Na2YAgI6 (R3) was studied in r2SCAN, where its a-axis lattice constant equals 7.873 Å and its c-axis lattice parameter equals 21.92 Å. A Pb_Ga center in ordered CuGaSe1.5Te0.5 (C2) (1 out of 8) was studied in r2SCAN, where its a-axis lattice constant equals 12.86 Å, its cell length b equals 5.753 Å, its c-axis lattice parameter equals 5.752 Å, its mean distance between the dopant and its 4 nearest neighbours equals 2.830 Å and its relative change in volume per atom equals 2.816 %. Mo3B2 (P4/mbm) was studied in r2SCAN, where its a-axis lattice constant equals 6.013 Å and its c-axis lattice parameter equals 3.154 Å. Experimentally, it has a = 6.002, c = 3.146 Å (D5a, tetragonal). An Ag_Ti center in Ti3InN (R-3m) (1 out of 21) was studied in r2SCAN, where its a-axis lattice constant equals 5.998 Å, its c-axis lattice parameter equals 7.270 Å, its mean distance between the dopant and its 2 nearest neighbours equals 2.330 Å and its relative change in volume per atom equals 0.918 %. Within r2SCAN, Y8Sb3Te4 (C2/m) is found to have an a-axis lattice constant of 12.22 Å, a cell length b of 12.24 Å and a c-axis lattice parameter of 8.636 Å. Within r2SCAN, MgGa2Se2Te2 (P1) is found to have an a-axis lattice constant of 5.957 Å, a cell length b of 6.029 Å, a c-axis lattice parameter of 6.982 Å, a density of 4.707 g/cm^3, an average nearest-neighbor distance of 2.511 Å and a mean separation ⟨d⟩ between selenium and its 3 closest neighbors of 2.489 Å. A Ni_Cr center in Cr2InTe4 (I41/amd) (1 out of 8) was studied in PBEsol (remark: doubtful), where its a-axis lattice constant equals 8.174 Å, its c-axis lattice parameter equals 11.60 Å, its mean distance between the dopant and its 6 nearest neighbours equals 2.632 Å and its relative change in volume per atom equals -1.446 %. Within r2SCAN, a Ga_In center (4-fold site) in ScIn2S4 (Imma) (1 out of 8) is found to have an a-axis lattice constant of 7.604 Å, a cell length b of 7.661 Å, a c-axis lattice parameter of 11.09 Å, a mean distance between the dopant and its 4 nearest neighbours of 2.334 Å and a relative change in volume per atom of -1.131 %. Within r2SCAN, Fe substituting for Co in CoCrP2 (P21/m) (12.5% Fe) is found to have an a-axis lattice constant of 5.171 Å, a cell length b of 3.102 Å, a c-axis lattice parameter of 5.796 Å, a mean distance between the dopant and its 6 nearest neighbours of 2.288 Å and a relative change in volume per atom of -0.076 %. A Be_Sn center in LiNbO3-type zinc metastannate (R3c) (1 out of 8) was studied in r2SCAN, where its a-axis lattice constant equals 5.208 Å, its c-axis lattice parameter equals 14.19 Å, its mean distance between the dopant and its 6 nearest neighbours equals 2.258 Å and its relative change in volume per atom equals -1.186 %. Fe substituting for In (site 1 of 3) in In3BAs2Sb2 (P1) (1 in 12) was studied in r2SCAN, where its a-axis lattice constant equals 4.110 Å, its cell length b equals 7.286 Å, its c-axis lattice parameter equals 7.477 Å, its mean distance between the dopant and its 4 nearest neighbours equals 2.490 Å and its relative change in volume per atom equals -2.261 %. Within r2SCAN, Ga substituting for Ge in GeSi4C4Sn (I-4) (1 in 4) is found to have an a-axis lattice constant of 7.431 Å, a c-axis lattice parameter of 4.764 Å, a mean distance between the dopant and its 4 nearest neighbours of 2.286 Å and a relative change in volume per atom of 0.235 %. Within r2SCAN, a P_S center (site 3 of 3) in ordered Cd0.25Zn0.75S0.75Te0.25 (Cm) (1 out of 12) is found to have an a-axis lattice constant of 15.10 Å, a cell length b of 3.886 Å, a c-axis lattice parameter of 7.034 Å, a mean distance between the dopant and its 4 nearest neighbours of 2.315 Å and a relative change in volume per atom of -0.549 %. Sc2In10CN11 (P1) was studied in r2SCAN, where its a-axis lattice constant equals 6.713 Å, its cell length b equals 6.714 Å and its c-axis lattice parameter equals 9.415 Å. Bi substituting for Pb in 4H-PbI2 (P63mc) (12.5% Bi) was studied in r2SCAN+D3(BJ), where its a-axis lattice constant equals 4.647 Å, its c-axis lattice parameter equals 13.91 Å, its mean distance between the dopant and its 6 nearest neighbours equals 3.215 Å and its relative change in volume per atom equals 0.784 %. Within r2SCAN, RhCu5 (Pm) is found to have an a-axis lattice constant of 2.609 Å, a cell length b of 4.207 Å, a c-axis lattice parameter of 6.690 Å, a density of 9.696 g/cm^3, an average nearest-neighbor distance of 2.515 Å and a mean separation ⟨d⟩ between rhodium and its 12 closest neighbors of 2.587 Å. Within r2SCAN, a Fe_Zn center in Zr3Zn4Se (I4/mcm) (1 out of 16) is found to have an a-axis lattice constant of 7.366 Å, a c-axis lattice parameter of 10.33 Å, a mean distance between the dopant and its 3 nearest neighbours of 2.535 Å and a relative change in volume per atom of -0.269 %. Within r2SCAN, Mn substituting for Co (site 2 of 2) in Co4Pt5Ni (P4/mmm) (12.5% Mn) is found to have an a-axis lattice constant of 2.698 Å, a c-axis lattice parameter of 18.46 Å, a mean distance between the dopant and its 12 nearest neighbours of 2.708 Å and a relative change in volume per atom of 1.126 %. Within r2SCAN, Cu4Zn3 (R-3) is found to have an a-axis lattice constant of 10.88 Å and a c-axis lattice parameter of 5.033 Å. An Al_In center in BaInO3 (Pm-3m) (1 out of 7) was studied in r2SCAN, where its a-axis lattice constant equals 4.181 Å, its mean distance between the dopant and its 6 nearest neighbours equals 1.912 Å and its relative change in volume per atom equals -2.638 %. Within r2SCAN, CrRu3 (P63/mmc) is found to have an a-axis lattice constant of 5.352 Å, a c-axis lattice parameter of 4.201 Å, a density of 11.32 g/cm^3, an average nearest-neighbor distance of 2.589 Å and a mean separation ⟨d⟩ between chromium and its 12 closest neighbors of 2.633 Å. A Hg_Ga center in Ca3GaO (Pm-3m) (1 out of 7) was studied in r2SCAN, where its a-axis lattice constant equals 4.777 Å, its mean distance between the dopant and its 12 nearest neighbours equals 3.429 Å and its relative change in volume per atom equals 0.434 %. Ge substituting for Al (10-fold site) in PdAl2 (Pnma) (1 in 16) was studied in r2SCAN, where its a-axis lattice constant equals 5.576 Å, its cell length b equals 4.055 Å, its c-axis lattice parameter equals 8.094 Å, its mean distance between the dopant and its 10 nearest neighbours equals 2.746 Å and its relative change in volume per atom equals 2.212 %. Within r2SCAN, FeCo4Ni3B4 (Amm2) is found to have an a-axis lattice constant of 7.137 Å, a cell length b of 4.148 Å and a c-axis lattice parameter of 7.029 Å. Within r2SCAN, Pd7BiTe2 (I4/mmm) is found to have an a-axis lattice constant of 4.390 Å, a c-axis lattice parameter of 19.67 Å, a density of 10.59 g/cm^3, an average nearest-neighbor distance of 2.704 Å and a minimum distance between any two atoms of 2.646 Å. Ga7P2As3Sb2 (P1) was studied in r2SCAN, where its a-axis lattice constant equals 4.058 Å, its cell length b equals 5.728 Å and its c-axis lattice parameter equals 14.64 Å. Within r2SCAN, AgAl (P3m1) is found to have an a-axis lattice constant of 2.929 Å and a c-axis lattice parameter of 13.35 Å. A Cr_In center (site 1 of 2) in ε-indium monoselenide (6.25% Cr-doped) was studied in r2SCAN+rVV10, where its a-axis lattice constant equals 4.021 Å, its c-axis lattice parameter equals 16.66 Å, its mean distance between the dopant and its 4 nearest neighbours equals 2.528 Å and its relative change in volume per atom equals -0.979 %. Within r2SCAN, Sc4Ge2N (I4/mmm) is found to have an a-axis lattice constant of 4.240 Å and a c-axis lattice parameter of 14.23 Å. HfTiSb (P4/nmm) was studied in r2SCAN, where its a-axis lattice constant equals 3.915 Å and its c-axis lattice parameter equals 7.857 Å. Within r2SCAN+D3(BJ), Bi2InSb3Te9 (P3m1) is found to have an a-axis lattice constant of 4.316 Å and a c-axis lattice parameter of 30.88 Å. Within r2SCAN, a P_O center (site 2 of 3) in Ru2O5 (C2/c) (1 out of 20) is found to have an a-axis lattice constant of 12.27 Å, a cell length b of 4.565 Å, a c-axis lattice parameter of 5.477 Å, a mean distance between the dopant and its 2 nearest neighbours of 1.605 Å and a relative change in volume per atom of 2.513 %.